* Sc3Ta2NbC6, film with its surfaces parallel to the (010) planes, approximately 14 Å in thickness, {11-20}-oriented in the parent hexagonal frame, hafnium in place of the outermost scandium: HSE06 hybrid DFT theoretical band gap 0.00 eV
* RbTlS(110) in C2/m, No. 12, 12.6 Å thick layer: HSE06 hybrid DFT theoretical band gap 1.98 eV
* Ba2SrGa in P4/mmm, No. 123: DFT (PBEsol) theoretical band gap 0.00 eV
* TlAuI6 in C2/m, No. 12: HSE06 hybrid DFT theoretical band gap 2.04 eV
* RhPt2Ga2(10-11) in P-3m1, No. 164, 8.8 Å thick layer: HSE06 hybrid DFT theoretical band gap 0.00 eV
* CaBiO2I in Cmcm, No. 63: HSE12 theoretical band gap 4.09 eV
* Cs2LiAgBrCl3 in Pmm2: r2SCAN meta-GGA theoretical band gap 2.93 eV
* Ca2Ti2SnO8 in C2/m, No. 12: HSE06 hybrid DFT theoretical band gap 4.73 eV